Calculated properties

With optB86b-vdW on r2SCAN geometries, we obtain for solute Li atoms in Ta2C (tantalum hemicarbide) (No. 164) (element-rich limits at μi = μi(pure element) or where a vacancy formation energy reaches zero, other compounds neglected) (remark: not checked against measurements) an equilibrium activation energy of diffusion as an interstitial, from its most stable site (Ta-rich) of 3.07 eV and an equilibrium activation energy of diffusion as an interstitial, from its most stable site (C-rich) of 4.07 eV.
Calculations on solute Li atoms in V2N (divanadium nitride) (No. 162) (element-rich limits at μi = μi(pure element) or where a vacancy formation energy reaches zero, other compounds neglected) with optB86b-vdW on r2SCAN geometries (remark: not checked against measurements) yield an equilibrium activation energy of diffusion as an interstitial, from its most stable site (V-rich) of 3.46 eV and an equilibrium activation energy of diffusion as an interstitial, from its most stable site (N-rich) of 5.10 eV.
Calculations on solute Pt atoms in MoC (molybdenum monocarbide) (No. 187) (element-rich limits at μi = μi(pure element) or where a vacancy formation energy reaches zero, other compounds neglected) with optB86b-vdW on r2SCAN geometries (remark: not checked against measurements) yield an equilibrium activation energy of diffusion as an interstitial, from its most stable site (Mo-rich) of 8.61 eV and an equilibrium activation energy of diffusion as an interstitial, from its most stable site (C-rich) of 9.06 eV.
With optB86b-vdW on r2SCAN geometries, we obtain for dissolved Mn in TaN (P-6m2) (rich limits set by the pure elements or spontaneous vacancies, ignoring other compounds) (remark: not checked against measurements) an equilibrium activation energy of diffusion as an interstitial, from its most stable site (Ta-rich) of 8.83 eV and an equilibrium activation energy of diffusion as an interstitial, from its most stable site (N-rich) of 11.50 eV.
With PBEsol on r2SCAN geometries, we obtain for solute Ge atoms in Nb2N (diniobium nitride) (No. 162) (element-rich limits at μi = μi(pure element) or where a vacancy formation energy reaches zero, other compounds neglected) (remark: not checked against measurements; a lower, disordered structure isn't counted; this route is in doubt) an equilibrium activation energy of diffusion as an interstitial, from its most stable site (Nb-rich) of 3.55 eV and an equilibrium activation energy of diffusion as an interstitial, from its most stable site (N-rich) of 4.75 eV.
Calculations on dissolved Cr in Ni3Si (Pm-3m) (rich limits set by the pure elements or spontaneous vacancies, ignoring other compounds) with PBEsol on r2SCAN geometries (remark: not checked against measurements) yield an equilibrium activation energy of diffusion as an interstitial, from its most stable site (Ni-rich) of 4.84 eV and an equilibrium activation energy of diffusion as an interstitial, from its most stable site (Si-rich) of 4.81 eV.
With RPBE on r2SCAN geometries, we obtain for solute In atoms in Mo3Si (trimolybdenum silicide) (No. 223) (element-rich limits at μi = μi(pure element) or where a vacancy formation energy reaches zero, other compounds neglected) (remark: not checked against measurements) an equilibrium activation energy of diffusion as an interstitial, from its most stable site (Mo-rich) of 9.30 eV and an equilibrium activation energy of diffusion as an interstitial, from its most stable site (Si-rich) of 8.07 eV.